- monoclinic Ca4Ag2BiSbS8 (C2/m, no. 12): LDA (remark: doubtful: it includes the strain energy of another functional's geometry) energy relative to the composition-weighted average of Ca2AgBiS4 and Ca2AgSbS4 in their P2/m forms 0.585 meV atom⁻¹
- orthorhombic AgHgSI(010) (P212121, no. 19), 7.6 Å thin film: GGA-PBEsol EA 4.05 eV
- MnPt3Cu (Cmcm), (001) surface, 7.7 Å film: GGA-PBEsol (remark: not the ground state) average DOS within approximately ±0.2 eV of the Fermi level 0.840 states/eV per atom, spin polarization near EF 22.31 %, maximum local spin moment 3.950 Bohr magnetons
- tetragonal FeIn2Se4 (I-42m, no. 121): PET-OMat-S (machine-learned potential) modulus of rigidity (Hill average) 15.11 GPa, polycrystalline Young's modulus (Hill) 38.16 GPa, elastic stiffness constant C11 39.81 GPa, elastic stiffness constant C12 21.00 GPa, elastic stiffness constant C13 20.98 GPa, elastic stiffness constant C33 35.92 GPa
- tetragonal Ti2Ir9Ni (P4/mmm, no. 123): optB88-vdW average DOS within approximately ±0.4 eV of the Fermi level 0.948 states/eV per atom
- orthorhombic Ta2Ru5As(100) (Pbam, no. 55), 10.8 Å thin film: r²SCAN+D3(BJ)-ATM vacuum work function 4.21 eV
- tetragonal TaNbPd12Zn2 (I4/mmm, no. 139): PET-MAD-S 1.6 (machine-learned potential) mean atomic volume 14.9 Å³/atom
- Ru3Pt2Ag (Cm), (010) surface, 8.1 Å film: r²SCAN+SOC average DOS within approximately ±0.2 eV of the Fermi level 1.260 states/eV per atom
- ScSbSe2Te, sheet: HSEsol (remark: doubtful) VBM depth below vacuum 5.17 eV
- CuAlSTe (I212121), Cd substituting for Al, 1 in 8: HSE06 calculated widest band gap in the vicinity of the Fermi level 1.517 eV, calculated gap between the highest occupied and lowest unoccupied levels 0.000 eV
- tetragonal Ca2ZrPt3Ge4 (P-4m2, no. 115), point defect V_Pt (q = 0) (5-fold site), 30-site supercell: GGA-PBEsol average DOS within approximately ±0.4 eV of the Fermi level 0.459 states/eV per atom
- orthorhombic Ta5Co(010) (Cmmm, no. 65), 19.9 Å thin film: PET-OMat-S (machine-learned potential) surface energy 2.51 J/m^2
- delafossite CuAlO2 (R-3m), Be substituting for Al, 1 in 7: DD-RSH-CAM total spin magnetic moment of the cell 1 Bohr magnetons
- anti-CdCl2-type Y2C(11-20), 8.9 Å thin film: LDA surface energy 1.48 J/m^2
- monoclinic Zn3Se2Te(010) (Cc, no. 9), 6.1 Å thin film: HSE12 calculated minimum direct band gap 3.211 eV
- VIr8 (I4/mmm): optB88-vdW calculated Eg 0.00 eV
- Cu2SnS3, (010) thin film, roughly 11 angstroms thick, using the ordered phase's crystallographic axes, outermost sulfur atoms replaced by tellurium: GGA-PBEsol average DOS within approximately ±0.2 eV of the Fermi level 0.165 states/eV per atom
- hexagonal Mg14MnBi (P-6m2, no. 187): r²SCAN unit-cell parameter a 6.368 Å, c-axis lattice parameter 10.21 Å
- cubic MgBe3Te4 (P-43m, no. 215): r²SCAN mean atomic volume 25.4 Å³/atom
- Ti2NbB4 (Immm), (010) surface, 8.1 Å film: MACE-MPA-0 (machine-learned potential) surface energy 3.21 J/m^2
- Nb5Te4 (I4/m), Al substituting for Nb (7-fold site), 20% Al: GGA-PBEsol average DOS within approximately ±0.4 eV of the Fermi level 0.523 states/eV per atom
- rhombohedral In5N2As2Sb(11-20) (R3m, no. 160), 8.0 Å thin film: HSE06 VBM depth below vacuum 4.87 eV
- cubic PtSbSe(001) (P213, no. 198), 12.7 Å thin film: GGA-PBEsol average DOS within approximately ±0.2 eV of the Fermi level 0.279 states/eV per atom
- In2S (R-3m), neutral In vacancy (3-fold site), 24-atom cell, In-rich: GGA-PBEsol defect formation enthalpy ΔHf 0.20 eV
- tetragonal SrRuFeGe2(100) (I-4m2, no. 119), 6.1 Å thin film: GGA-PBEsol vacuum work function 3.82 eV
- Gd2CuO4 (I4/mmm), (100) surface, 3.9 Å film: HSEsol magnetic moment 2.14 μB per atom
- MgZnGa4O8 (C2/m): r²SCAN unit-cell parameter a 10.12 Å, lattice parameter b 5.918 Å, c-axis lattice parameter 5.808 Å
- Ti2ZrMoTe8 (P2/m), sheet, 1 layer: LDA (remark: not the ground state; doubtful) vacuum work function 5.02 eV
- Al3GaNPAs2 (Cm): PET-MAD-S 1.6 (machine-learned potential) mean atomic volume 18.5 Å³/atom
- monoclinic MgAgInSe3 (Cm, no. 8): optB88-vdW calculated minimum direct band gap 0.336 eV
- FrK2As (Fm-3m), (110) surface, 5.9 Å film: mBEEF VBM depth below vacuum 2.05 eV
- cubic RhBiSe(001) (P213, no. 198), 9.4 Å thin film: HSE06 EA 4.53 eV